DFT results

Calculations on MoWSi4 in Cmmm ((100) biaxial strain, ε = -1.5%) with DFT-LDA yield a lattice constant a of 4.521 Å, a lattice constant b of 7.657 Å, a lattice constant c of 4.430 Å, a density of 8.493 g/cm³, a mean distance to the nearest neighbour of 2.540 Å and a shortest distance from W to its first shell of neighbours of 2.553 Å.